DFT results

ordered MgCl1.5Br0.5 [No. 187], (11-20)-oriented surface, 6.5 Å thick film / LDA / CBM depth below vacuum 4.10 eV
Y3Al2 [P42/mnm], (100) surface, 12.4 Å film / PBE / average nearest-neighbor distance 2.989 angstrom / separation of the film's two opposite outermost atomic planes 11.50 angstrom / shortest interatomic distance 2.752 angstrom
NaLiSe [F-43m] / PBEsol / electron effective mass 0.25 m₀
YFe2Si2 [No. 139], (100)-oriented surface, 7.8 Å thick film / revPBE (remark: doubtful: it includes the strain energy of another functional's geometry) / surface formation energy 2.22 J/m^2